First-principles data

## Pt₂Cu₅Au₂ [C2/m]
DFT-r2SCAN results
enthalpy of formation: -0.05 eV/atom

## Ba₂Pd₈P [Amm2]
DFT-r2SCAN results
enthalpy of formation: -0.59 eV/atom

## Li₄Cr₂Si₃O₁₀ [C2/c]
r2SCAN+U results
enthalpy of formation: -2.62 eV/atom

## Ni₂Pt₃Zn [P4/mmm]
DFT-r2SCAN results
enthalpy of formation: -0.28 eV/atom

## LiAc₄AgO₈ [Cmmm]
DFT-r2SCAN results
enthalpy of formation: -2.88 eV/atom

## MoPdPt [Pmmn]
DFT-r2SCAN results
enthalpy of formation: -0.24 eV/atom

## Ba2UTiTe7 [Pnma]
r2SCAN+rVV10 results
enthalpy of formation: -1.29 eV/atom

## Fe₃Ni₂Pd [Cmmm]
DFT-r2SCAN results
enthalpy of formation: -0.09 eV/atom

## Sm3Co11B4 [P6/mmm]
DFT-r2SCAN results
enthalpy of formation: -0.24 eV/atom

## Ti2MoGa2 [P4/mbm]
DFT-r2SCAN results
enthalpy of formation: -0.40 eV/atom

## Zr₂AlSi [Pmmn]
DFT-r2SCAN results
enthalpy of formation: -0.78 eV/atom

## BaPtSn [P2₁3]
DFT-r2SCAN results
enthalpy of formation: -0.96 eV/atom